Calculated properties

Task: estimate the r2SCAN+rVV10 result for the reaction O-Ti(OtBu)3* + H2O → O-Ti(OH)(OtBu)2* + tBuOH (co-reactant's ligand exchange; following O-H* + Ti(OtBu)4 → O-Ti(OtBu)3* + tBuOH; the grafted Ti is bonded to one O and one OH of the surface) on hydroxylated (001) surface of anatase TiO2, bearing 4.7 terminal OH groups per square nanometre (slab model with a 1.28 nm² lateral cell).
Answer: transition-state Bader charge of the reacting Ti atom 2.31 e

Task: estimate the r2SCAN+rVV10 result for the reaction O-Ti(OiPr)3* + H2O → O-Ti(OH)(OiPr)2* + iPrOH (co-reactant's ligand exchange; following O-H* + Ti(OiPr)4 → O-Ti(OiPr)3* + iPrOH; the grafted Ti is bonded to two O and one OH of the surface) on amorphous Ta2O5 with 4.7 OH per nm² (1.27 nm² cell) (remark: one patch of a glass that a learned potential made).
Answer: transition-state Bader charge of the reacting Ti atom 2.35 e